Calculations on Au₂AgIn₃Sn₆ in No. 8 with PBEsol yield a formation enthalpy of -0.1 eV atom⁻¹. Experiment gives Rh2MnSn (Fm-3m) a saturation moment per atom of 0.775 μB (L21, spontaneous magnetisation at 4.2 or 5 K). Calculations on Heusler Rh₂MnSn with LDA yield a net magnetization of 1.1 μB per atom. Calculations on ferroelectric orthorhombic hafnium(IV) oxide (+1.6% uniaxial strain along [010]) with PBE yield a conduction-band effective mass of 1.82 m0. Calculations on Li3Cu4NbO8 in C2/m (-2.4% uniaxial strain along [001]) with MACE-MPA-0 (machine-learned potential) yield a volume of 10 Å^3/atom. Calculations on PbSiN₂ in No. 160 with PBE+D3(BJ) yield a static k value of 12. With AM05, we obtain for Ta₂NbP₃ in No. 189 (at 4 GPa) a DOS at the Fermi level of 0.378 states/eV per atom. Calculations on WMo3Se4Te4 in Pm (+1.5% biaxial strain in the (001) plane) with rev-vdW-DF2 yield a unit-cell parameter a of 6.005 Å, a cell parameter along the b axis of 3.471 Å, a c of 13.53 Å, a ρ of 7.642 g/cm³, a nearest-neighbor distance averaged over all atoms of 2.615 Å and a shortest W nearest-neighbour distance of 2.556 Å. With revPBE+SOC, we obtain for a freestanding sheet of Zn₂PBr (-1.5% uniaxial strain along a shortest lattice vector) a theoretical electronic band gap of 0.3 eV. Calculations on NiCoAl2 in R3m with r2SCAN (remark: doubtful: it includes the strain energy of another functional's geometry) yield a formation enthalpy of -0.1 eV atom⁻¹. Calculations on MoSSe in P-6m2 (-1.5% biaxial strain in the (0001) plane) with LDA yield an orientationally averaged effective hole mass (harmonic average) of 0.928 m0, a total energy per atom referenced to zero strain of 7.187 meV atom⁻¹ and an avg. in-plane stress (+ = tension) of -4.207 GPa. Calculations on CuInBr4 in C2/m (at 2 GPa) with PBE+D3(BJ) yield a theoretical electronic band gap of 0.4 eV. Calculations on Zr₅CN₄ in No. 166 (-0.8% biaxial strain in the (10-10) plane) with PET-OMat-S (machine-learned potential) yield a volume of 12 Å^3/atom.